SnRhZrLi in #216
functional: LDA
elastic constant C44: 98.58 GPa
Poisson's ratio (Hill average): 0.282
longitudinal speed of sound in a polycrystal: 5.442 km/s
transverse speed of sound in a polycrystal: 2.998 km/s
elastic Debye temperature: 395.2 K

ordered V3W0.5Mo0.5 in #38
functional: r2SCAN
volume: 14 Å³ per atom

BiZnCsF6 in #149, (10-10) plane strained biaxially by -1%
functional: r2SCAN
theoretical band gap: 5.0 eV

ZnCoFeV in #216
functional: SevenNet-l3i5 (machine-learned potential)
shear modulus (Hill average): 34.54 GPa
Young's modulus (Hill average): 98.83 GPa
elastic constant C11: 252.2 GPa
elastic constant C12: 231.5 GPa
elastic constant C44: 72.59 GPa
Poisson's ratio (Hill average): 0.431

Mo2RhCo in Pmmm, +1.2% uniaxial strain along [001]
functional: HSE06
lowest optical phonon at the zone centre (negative if imaginary): 146.1 cm⁻¹

ordered Cd0.5Hg0.25Mg0.25Se in #25, in the Cd2HgMgS4 lattice
functional: GW (G0W0@PBEsol)
theoretical band gap: 1.5 eV

Sc2ZrN2 in Immm
functional: HISS
theoretical band gap: 0.0 eV

Al4ZnRu3 in #47
functional: PET-MAD-S 1.6 (machine-learned potential)
volume: 13 Å³ per atom

RbCl2F in #123
functional: r2SCAN
formation energy: -1.5 eV per atom

Al4Ga3Ba in #123
functional: r2SCAN
formation energy: -0.3 eV per atom

Ag3SiF7 in Cm, +3% biaxial strain in the (100) plane
functional: PBEsol
volume: 14 Å³ per atom

Ag3ZnPt4La2 in #21, (100) in-plane biaxial strain of +2%, no out-of-plane cell relaxation
functional: r2SCAN+SOC
density of states within about 0.2 eV of the Fermi level: 0.351 states/eV per atom
energy relative to the unstrained cell: 12.44 meV/atom
mean in-plane stress, positive in tension: 4.620 GPa

cubic sodium selenoantimonate
functional: mBJ
theoretical band gap: 1.9 eV

CuAgRhTa in #216, in the TaRhCoCu lattice
functional: HSE06
theoretical band gap: 0.0 eV

NbZrCN in #51
functional: r2SCAN+rVV10
density of states within about 0.2 eV of the Fermi level: 0.213 states/eV per atom

BeInAlTeSe3 in P1
functional: r2SCAN+D3(BJ)-ATM
remark: without LO-TO splitting
highest zone-center phonon: 469 cm⁻¹